Calculated properties

At the r²SCAN ΔSCF on r²SCAN+rVV10 geometries level, a C atom (bonded to O and 2 C, and to O of the surface) of intact adsorbed hexafluoroacetylacetone (enol) on hydroxylated m-HfO2(-111) with terminal and bridging OH coverages of 2.3 and 2.3 nm⁻² (surface coverage 0.76 nm⁻²) (remark: not checked against measurements; at best metastable, as a reacted form is lower; a bond of the surface opens) shows a XPS chemical shift of C 1s referenced to C bound to O and 2 C in gaseous Hhfac, with bond lengths to heavy atoms of 1.31, 1.36 and 1.52 Å of -0.21 eV, an initial-state part of the C 1s shift (relative to C bonded to O and 2 C in gaseous Hhfac, 1.31, 1.36 and 1.52 Å from its heavy neighbours) of 0.76 eV and a final-state (screening) part of the C 1s shift (relative to C bonded to O and 2 C in gaseous Hhfac, 1.31, 1.36 and 1.52 Å from its heavy neighbours) of -0.97 eV.
At the rev-vdW-DF2 on r²SCAN+rVV10 geometries level, one Se atom on free-standing monolayer h-BN with a divacancy (remark: r2SCAN+rVV10 missed the one such barrier measured; bonds of the sheet break open; only between two bound sites, not for getting free; leaving the opening costs more; partly strain, at r2SCAN+rVV10's lattice constant) shows a sheet-crossing barrier Eb referenced to the landing site of 0.45 eV.
According to LAK on r²SCAN geometries, GaN (hexagonal, P63mc) with 2.78% Mg occupancy on the Ga site (1.2×10²¹ cm⁻³) (periodic dopants in charge state q = 0, undoped lattice parameters from r2SCAN, w/o SOC) (remark: not checked against measurements) has a relative band velocity at EF (doped/undoped, with the dopant-array band-folding correction) of 0.90, a spectral weight of the unfolded band at the Fermi surface of 82 %, a Mg character of the band at the Fermi surface of 0.8 % and a contribution of the replaced host atom to the band at the Fermi surface before doping of 0.7 %.
According to r²SCAN-D4//ωB97X-D3(BJ), the gas-phase ion-pair formation e⁻ + ScCl3(C2H4) → ScCl2(C2H4)⁺ + Cl⁻ + e⁻ (remark: not checked against measurements) has a thermochemical reaction threshold ΔE(0 K) of 8.06 eV.
At the rev-vdW-DF2 level, the reaction CCHCH(O)CCC* → CCCCHO* + CHC* on Ru(10-11) (remark: this method missed its lab check) shows an ETS − EIS, with the adsorbed reactant as initial state of 0.70 eV.
According to r²SCAN on HSE06 geometries, a vacant N site in AlN (charge 0, spin 1/2, about Cs symmetry, nucleus: Al with 4 N at 1.88 to 1.90 Å, 5.89 Å from the atom with the most spin, mean of 2 alike) (remark: the isotropic part lacks core polarization) has a ²⁷Al isotropic hyperfine coupling constant of 10.8 MHz and a ²⁷Al dipolar hyperfine coupling b (A∥ = a_iso + 2b) of 1.09 MHz.
According to rev-vdW-DF2, the band of the Mo-N stretch of NH2 bonded to Mo (mixed with the wag of NH2 bonded to Mo; one mode per cell) at the reacting site after the step O-MoCl4* + NH3 → O-MoCl3(NH2)* + HCl (earlier: MoCl5 binds at O-H and loses Cl as HCl) on α-cristobalite SiO2(101) with 4.9 single silanols per nm² (1.6 nm² cell) (remark: such values missed their lab check in r2SCAN+rVV10; the product may have lower forms) has a harmonic vibrational wavenumber ν̃ of 660 cm-1.
At the PBE0-D3(BJ)//ωB97X-D3(BJ) level, the gas-phase ion-pair formation e⁻ + Nb(OEt)2 → Nb(OEt)⁺ + OEt⁻ + e⁻ (remark: not checked against measurements) shows a thermochemical reaction threshold ΔE(0 K) of 9.56 eV.
According to PBEsol on rescaled r²SCAN geometries, an excess chlorine atom in a-WSi2 (in one cell, at the most stable site, with nearby atoms W 2.38, W 2.45, Si 2.92 Å away, without zero-point energy) (remark: not checked against measurements; a site's energy may be too low, if the glass itself settled; a most stable site has a host atom moved to another place, and a lower one may have been missed; a learned potential made the glass) has a solution energy E_sol at the lowest-energy site (per atom, referenced to Cl2 gas) of 0.44 eV.
According to r²SCAN+rVV10, initially pristine wurtzite-phase ZnO (10-10) after 1 O → 2 Cl exchange at 0.7 O per nm² (surface area of 1.34 nm² per cell) has an E_HOMO of the slab (vs. vacuum level) of -6.22 eV and an absolute conduction band edge energy of the slab (vacuum scale) of -4.92 eV.
At the HSE06 ΔSCF on r²SCAN+rVV10 geometries level, an In atom (bonded to 3 C and N) of gaseous (3-dimethylaminopropyl)dimethylindium (InMe2(dmp)) (isolated molecular species) (remark: its lab check passed, but lacked some of these elements) shows an In 3d5/2 chemical shift with respect to In bonded to 3 C in trimethylindium (TMI) vapor of -1.33 eV.
At the RPBE + Boltzmann transport with electron-phonon scattering level, PdIn (Pm-3m) (remark: the same calculation in r2SCAN missed its lab check on Hall coefficients for a constant mean free path) shows a 295 K ordinary Hall coeff. (low field, − for electrons, + for holes) of 0.498 ×10⁻¹⁰ m³/C and a lattice-scattering-limited Hall mobility at 295 K of 2.6 cm2/V·s.
According to rev-vdW-DF2, the dissociation of SiH2OC(CF3)(CHC(CF3)(O))* into hfac* and SiH2* on the Ir(211) surface (hfac: hexafluoroacetylacetonate) has a length of the breaking O-Si bond in the transition state of 2.74 Å, a rigid-slab imaginary frequency at the first-order saddle point, given as a positive number of 131 cm-1, a net charge on the adsorbate at the saddle point (Bader partitioning) of -0.15 e and a ZPVE correction to the forward barrier height of -0.06 eV.
According to PBE0-D3(BJ)//ωB97X-D3(BJ), the gas-phase dissociative ionization e⁻ + MoF5(NHtBu) → MoF4(NHtBu)⁺ + F + 2 e⁻ (remark: not checked against measurements) has a thermochemical reaction threshold ΔE(0 K) of 11.76 eV.
At the LAK on r²SCAN geometries level, an O atom (bonded to 1 In, 1 Ga and 1 Zn at 1.80 to 2.10 Å) in non-crystalline InGaZnO4 formed by cooling at 270 kelvin per picosecond (quenched sample no. 2, free of defects) (remark: such values missed their lab check; a learned potential made the glass; the sign means little, as η is near 1) shows a ¹⁷O C_Q of 4.11 MHz.
According to ωB97M-V//ωB97X-D3(BJ), the gas-phase dissociative ionization e⁻ + MnH(CO)3 → MnH(CO)2⁺ + CO + 2 e⁻ (remark: not checked against measurements; a ground state's spin is unsure) has a thermochemical reaction threshold ΔE(0 K) of 7.37 eV.